At the r2SCAN level, the P_{In}-Be_{In} associate in InP (charge +1, Cs symmetry, local vibrational mode: the 3rd highest of 14 found about its light atoms) (remark: further local modes may be missing; the cell may be too small) shows a harmonic wavenumber of 380 1/cm and a harmonic vibrational frequency (64-site supercell, single k-point) of 383 1/cm.
At the HSE06 ΔSCF on r2SCAN+rVV10 geometries level, an O atom (bonded to Ru, and to Si of the surface; one of 2 alike) of intact adsorbed RuO4 on (110) face of silicon whose topmost atoms each carry a single hydrogen atom (θ = 0.80 nm⁻²) (remark: not checked against measurements; at best metastable, as a reacted form is lower; a bond of the surface opens; less sure, as electrons probably drifted into a level that the hole pulls down) shows an O 1s binding energy minus that of O bonded to Ru in gaseous RuO4 of -3.55 eV.